| Crystal | Symmetry | System | Theory | Remark | Result |
|---|---|---|---|---|---|
| rutile-type TiO2 | - | (100) film strained 25% of the way to the lattice of RhO2, space group Pnnm, the ideal rutile cell's axes | LDA | the same calculation in PBEsol on the r2SCAN+rVV10 structure missed its lab check | high-frequency dielectric constant along a 7.57; clamped-ion permittivity along the b axis 7.53; ε∞ (E ∥ c) 8.89 |
| the reaction cyclo[CH2CH2CH2CH2CH2CH2]* → cyclo[CH2CH2CH2CH2CH2CH]* + H* on Ni(111) | - | - | r²SCAN+rVV10//rev-vdW-DF2 | not checked against measurements | reaction energy for separately adsorbed reactants and products 0.27 eV |
| amorphous SiO2 surface bearing 1.4 free OH groups per square nanometer | - | etch step (*O)2SiF2 + HF(g) + HF(g) → (*O)SiF3 + *OH + HF(g) (HF breaking the Si-O back bond, with a second HF as the proton's relay; once the site has reacted with 1 HF), 1.45 nm² slab cell, reaction at the Si with starting bonds of 1.58 and 1.58 Å to F and 1.59 and 1.60 Å to O, of which the 1.60 Å one is cleaved | r²SCAN+rVV10 | one patch of a glass that a learned potential made; one site of one small amorphous model; the surface is metastable, as it has a lower form | TS imaginary frequency (lower bound) 675 1/cm |
| gaseous ZnEt(NH2) | - | name: amido(ethyl)zinc | ωB97M-V without VV10//ωB97X-D3(BJ) | not checked against measurements | mean electronic polarisability at zero frequency 9.08 Å³ |
| Pb | Fm-3m | r2SCAN structure | r²SCAN+SOC + Boltzmann transport with a constant mean free path | the same calculation in r2SCAN missed its lab check; the mean Hall coefficient's sign depends on the scattering that is assumed | 295 K ordinary Hall coeff. (low field, − for electrons, + for holes) -0.399 ×10⁻¹⁰ m³/C |
| bare (0001) face of ruthenium | - | reaction Hf(NMe2)4 → C8H23HfN4* + H* (by C-H scission; Hf(NMe2)4 = tetrakis(dimethylamido)hafnium) at a full inhibitor layer of butylamine (bound by BuNH2 → C4H10N* + ½ H2; 2.5 per nm²), 1.57 nm² supercell | r²SCAN+rVV10 | not checked against measurements | ETS − E(separated reactants) 0.14 eV; barrier height measured from the adsorbed state 1.14 eV; increase in TS energy caused by the inhibitor, relative to the uninhibited surface, each at its best site 3.71 eV; energy change of reaction from isolated reactants to adsorbed products -0.68 eV |
| boron-doped amorphous silica (4 B per 15 Si, Si30B8O72 supercell) | - | reaction Si-O + HF → Si-F + H-O of one molecule with one Si-O bond, at the bond with the most stable TS found | rev-vdW-DF2 on r²SCAN+rVV10 geometries | barely checked against measurements; the glass is a bond-switching model; probably about 0.2 eV too low, to judge by coupled cluster on molecules | activation energy relative to the molecule's lowest-energy state next to the bond 1.08 eV |
| reaction SiN(CH3)2* + H* → HN(CH3)2* + Si* on Si/Ti-terminated C54-TiSi2(131) (axes a < b < c) | - | - | r²SCAN+rVV10//rev-vdW-DF2 | not checked against measurements | reaction energy for separately adsorbed reactants and products -0.22 eV |
| gas-phase dissociative electron attachment e⁻ + HNEtMe → NHEt⁻ + CH3 | - | parent molecule: ethylmethylamine | r²SCAN-D4//ωB97X-D3(BJ) | not checked against measurements | thermodynamic threshold (T = 0 K) 2.65 eV |
| perovskite-structured CaZrO3 | - | coherently strained (001) film, biaxial ε∥ = +1%, P21/m symmetry | r²SCAN+rVV10 | not checked against measurements | avg. bond distance for Ca 2.452 angstrom; shortest bond distance involving calcium 2.330 angstrom; Ca-site ECoN 6.3; maximum displacement of calcium atoms from their ideal sites 0.31 angstrom; avg. bond distance for Zr 2.105 angstrom; shortest bond distance involving zirconium 2.084 angstrom |
| hydroxylated wurtzite ZnO(0001) surface with 5.6 OH per nm² in bridge sites | - | surface O atom (bonded to Zn, and to Si of the adsorbate; 0.1 Å above the adsorbate-free surface's top heavy atom) beside the adsorbed product of the step O-H* + SiH2Cl2 → O-SiH2Cl* + HCl, 0.92 nm⁻² coverage | r²SCAN on r²SCAN+rVV10 geometries | the slab has an unscreened polarization field; the product may have lower forms | Bader atomic charge q(O) in the electronic ground state -1.51 e; final-state partial charge on O from Bader analysis, including the charge of the core hole -0.90 e |
| non-crystalline In–Ga–Zn oxide with [In]:[Ga]:[Zn] = 1:2:1 | - | Zn atom (bonded to 4 O at 1.90 to 2.02 Å), defect-free, melt-quenched sample 4 | r²SCAN with semicore states | such values missed their lab check; a learned potential made the glass | ⁶⁷Zn quadrupole coupling constant (C_Q) 20.0 MHz |
| dissociation of adsorbed HCOOH into adsorbed CHOH and O on Mo(110) with 1.7 preadsorbed ethylbenzene molecules per nm² | - | 1.75 nm² cell, PhEt: ethylbenzene | harmonic transition-state theory on rev-vdW-DF2 | this method missed its lab check on clean surfaces' barriers; the search may have missed a lower arrangement of the layer; any barrier to entering the layer is left out | base-10 logarithm of the reaction probability per incident gas molecule at 300 °C, if not blocked by the layer 0.0 |
| adsorbed Si atom on C49 HfSi2(021) with Si termination | - | bulk-truncated surface | r2SCAN | this method missed its lab check on pure metals' adatoms; a lower path may exist; another, rearranged cut of this plane is lower; this ideal face wouldn't be stable in equilibrium | migration barrier across [100] 1.45 eV |
| non-crystalline In–Ga–Zn oxide with [In]:[Ga]:[Zn] = 2:1:1 | - | In atom (bonded to 5 O at 2.06 to 2.17 Å), defect-free, melt-quenched sample 1 | r2SCAN | such values missed their lab check, which had only other elements; a learned potential made the glass | ¹¹⁵In NMR quadrupolar coupling parameter C_Q -169 MHz; asymmetry ηQ of the quadrupole coupling tensor 0.47 |
| 4H-CSi | - | tungsten at an interstitial site, net magnetization 0 μB (q = +4), 1 μB (q = +3) | DD-r²SCAN | an unsure charge correction; such values missed their lab check | free-to-bound emission linewidth at 0 K (electron capture in charge state +4) 0.38 eV |
| amorphous In-Ga mixed oxide with a molar In-to-Ga ratio of 2:1 | - | In atom (with a share of the trapped electrons; neighbours O at 2.08, 2.13, 2.19, 2.29 and 2.42 Å; nearest metal In at 3.03 Å; 2.13 Å from the defect) at an O vacancy (charge 0; the missing O was bonded to 4 In; nearest metals In at 1.9 Å, In at 2.1 Å, In at 2.2 Å, In at 2.6 Å and In at 3.6 Å) | LAK on r²SCAN geometries | such values missed their lab check, which had only other elements; a learned potential made the glass; it may ionize in a larger cell | ¹¹⁵In NMR quadrupolar coupling parameter C_Q -186 MHz; asymmetry ηQ of the quadrupole coupling tensor 0.65 |
| β-Ga2O3 | - | arsenic on the oxygen site, 3-coordinate O site, mean O–Ga bond length 1.87 Å, spin-only moments 1 μB (charge +2) and 0 μB (charge +1), charge +2 in a higher-lying local minimum | HISS | one charge is never the lowest (negative U); the host also self-traps holes; such values missed their lab check | vertical emission energy for recombination of a valence band hole with the defect in charge state +1 0.58 eV; vertical hole photoionization energy of the defect in charge state +2 3.10 eV |
| clean monoclinic HfO2(-111) | - | ordered monolayer of the amine C12H27N (R-NH2 → RNH2*, R = dodecyl), molecular coverage 2.29 nm⁻², 1 per periodic cell | rev-vdW-DF2 | this kind of calculation missed its lab check | film thickness from the topmost atom of the uncoated substrate to the topmost atom of the monolayer, ignoring hydrogen 7.2 angstrom |
| Hf in place of one Ir atom 0.3 Å below the Al/Ir-terminated IrAl(110) surface | - | - | BEEF-vdW on rescaled rev-vdW-DF2 geometries | the same calculation in rev-vdW-DF2 missed its lab check on pure metals | substitutional energy of Hf at the Ir site (μ_Hf and μ_Ir from the pure solids) 0.45 eV; energy of segregation from the corresponding site 4.4 Å deep to this site (negative if favorable) -1.60 eV |
| gaseous RuS3 | - | name: ruthenium trisulfide | ωB97M-V//ωB97X-D3(BJ) | - | anion relaxation energy (E_relaxed − E_neutral geometry) -0.18 eV |
| reaction Ta((CH3)3CN)(N(CH3)2)(NH3)* → Ta((CH3)3CN)(N(CH3)2)* + NH3* on N-terminated ε-TaN(10-11) | - | - | rev-vdW-DF2 | - | breaking Ta-N bond distance at the TS 3.49 angstrom; TS imaginary mode frequency with a frozen slab (absolute value) 117 1/cm; net adsorbate charge at the transition state from Bader analysis -0.30 e; ZPE correction to the forward barrier -0.06 eV |
| am-In2O3 | - | In atom (bonded to 5 O at 2.04 to 2.21 Å), defect-free, melt-quenched sample 2 | r²SCAN with semicore states | such values missed their lab check, which had only other elements; a learned potential made the glass | ¹¹⁵In NMR quadrupolar coupling parameter C_Q -92 MHz |
| gas-phase dissociation RuCpMe(CO) → RuCpMe + CO | - | - | ωB97M-V//ωB97X-D3(BJ) | not checked against measurements; far from the other functionals | D_0 1.76 eV |